Calculated properties

formula; space group; experimental value; functional; remark; result
cubic Ba₃SnO(110) on top of orthorhombic LaRh(010); -; -; r2SCAN+rVV10; -; "work of separation (WoS) 0.631 J/m2; minimum atom–atom distance between film and substrate 2.95 angstrom; ΔΦ (Ba₃SnO relative to LaRh) -1.11 eV"
cubic BP(110) on top of cubic Si(111), fit 4; -; -; r2SCAN+rVV10; -; "work of separation (WoS) 2.30 J/m2; minimum atom–atom distance between film and substrate 2.06 angstrom; dipole-induced potential shift at the interface 0.332 eV"
rhombohedral PtCoO₂(011̄2) on top of cubic Ag(110); -; -; r2SCAN+rVV10; -; "work of separation (WoS) 1.66 J/m2; minimum atom–atom distance between film and substrate 2.50 angstrom; ΔΦ (PtCoO₂ relative to Ag) 0.808 eV"
Ag(001)/YF₃(010) interface; -; -; r2SCAN+rVV10; -; metal–substrate distance 2.55 angstrom
Im-3m W(111) on P63/mmc WSe2(0001); -; -; r2SCAN+rVV10; this method failed a lab check: work of separation; work of separation (WoS) 1.11 J/m2
hexagonal V₂GaC(0001)/orthorhombic YF₃(010) contact; -; -; r2SCAN+rVV10 with HSE06 band edges; this method failed a lab check: a barrier's change between two metals on one substrate; "n-type barrier height 3.23 eV; p-type barrier height 7.08 eV"
tetragonal Ta₂Se(001) on top of cubic Cu(100); -; -; r2SCAN+rVV10; -; "work of separation (WoS) 1.03 J/m2; minimum atom–atom distance between film and substrate 2.44 angstrom; ΔΦ (Ta₂Se relative to Cu) -0.780 eV"
cubic Sc₃InN(100) on top of tetragonal NiSi₃P₄(100); -; -; r2SCAN+rVV10; this method failed a lab check: work of separation; work of separation (WoS) 2.76 J/m2
cubic SrS(100) on top of tetragonal SnO₂(100); -; -; r2SCAN+rVV10; -; "work of separation (WoS) 0.554 J/m2; minimum atom–atom distance between film and substrate 2.52 angstrom; dipole-induced potential shift at the interface -1.67 eV"
amorphous Al0.8Ga0.2O1.5 on GaN; -; -; r2SCAN with hybrid band edges; a learned potential made the glass; valence-band offset ΔEv (hole barrier) 1.32 eV
Pm-3m K3OI(100) on I-42d AgAlTe2(110); -; -; r2SCAN+rVV10 with HSE06 band edges; -; "hole barrier from K₃OI into AgAlTe₂ -0.0581 eV; electron barrier from AgAlTe₂ into K₃OI 0.335 eV"
Ni₂HfSb; P6₃/mmc; -; PBEsol; -; "mass per unit volume 11.32 g/cm^3; energy above the convex hull of competing phases 11 meV per atom; DOS at EF 0.69 per eV per atom"
cubic Na(110) on top of monoclinic Nb₂O₅(111); -; -; r2SCAN+rVV10; this method failed a lab check: work of separation; work of separation (WoS) 1.34 J/m2
PbZr0.5Ti0.5O3/LaScO3 on KNbO3(001); -; -; a dielectric-dependent hybrid + SOC; this method failed a lab check: barrier for electrons; electron barrier from PbZr₀.₅Ti₀.₅O₃ into LaScO₃ 2.10 eV
R-3 CaPdF6(01-12) on Cmcm Ta3N5(001), fit 2; -; -; r2SCAN+rVV10 with HSE06 band edges; -; "hole barrier from CaPdF₆ into Ta₃N₅ -3.33 eV; electron barrier from Ta₃N₅ into CaPdF₆ -1.13 eV"
cubic GaAs(110) with a cubic Ge(110) overlayer; -; the interface of Ge with GaAs: valence band offset 0.53 eV (in size), conduction band offset 0.27 eV (GaAs's edge is the higher); r2SCAN+rVV10 with HSE06 band edges; -; "hole barrier from Ge into GaAs 0.589 eV; electron barrier from GaAs into Ge -0.0463 eV"
Pt(111)/K-ended KMgF₃(001) interface; -; -; r2SCAN+rVV10; this method failed a lab check: a work of adhesion's change between two substrates; "interfacial cleavage energy 0.400 J/m2; min(W_sep, 2γ_metal) 0.405 J/m2; contact angle 144 deg"
tetragonal Cu₂CdSnS₄(001) with a cubic BN(100) overlayer; -; -; r2SCAN+rVV10 with HSE06 band edges; -; "hole barrier from BN into Cu₂CdSnS₄ -0.927 eV; electron barrier from Cu₂CdSnS₄ into BN 3.80 eV"
Im-3m Nb(110) on R-3c GaBO3(10-11); -; -; r2SCAN+rVV10 with HSE06 band edges; this method failed a lab check: a barrier's change between two metals on one substrate; "n-type barrier height 1.76 eV; p-type barrier height 4.55 eV"
Fm-3m Ag(111) on Fm-3m YB12(111); -; -; r2SCAN+rVV10; -; minimum atom–atom distance between film and substrate 2.28 angstrom
tetragonal Mo₅Si₃(110) on top of cubic LaMg(110); -; -; r2SCAN+rVV10; -; "work of separation (WoS) 2.79 J/m2; minimum atom–atom distance between film and substrate 2.69 angstrom; ΔΦ (Mo₅Si₃ relative to LaMg) 1.22 eV"
cubic ZrB₁₂(100) on top of orthorhombic Cs₂Se₃(010); -; -; r2SCAN+rVV10; -; "minimum atom–atom distance between film and substrate 2.09 angstrom; dipole-induced potential shift at the interface 2.05 eV"
cubic Cu(110)/monoclinic GdTaO₄(001) contact, fit 3; -; -; r2SCAN+rVV10 with HSE06 band edges; "this method failed a lab check: a barrier's change between two metals on one substrate; 4f levels left out"; "n-type barrier height 1.05 eV; p-type barrier height 4.55 eV"
interface of MgS₀.₁₂₅Se₀.₀₆₂₅Te₀.₈₁₂₅ with Cd₀.₇₅Mg₀.₂₅Te, coherently strained to (001)-oriented CdTe; -; -; HSE06 + SOC; -; "electron barrier from MgS₀.₁₂₅Se₀.₀₆₂₅Te₀.₈₁₂₅ into Cd₀.₇₅Mg₀.₂₅Te -0.600 eV; hole barrier from MgS₀.₁₂₅Se₀.₀₆₂₅Te₀.₈₁₂₅ into Cd₀.₇₅Mg₀.₂₅Te -0.453 eV; theoretical energy gap of MgS₀.₁₂₅Se₀.₀₆₂₅Te₀.₈₁₂₅ 2.70 eV; theoretical energy gap of Cd₀.₇₅Mg₀.₂₅Te 1.64 eV"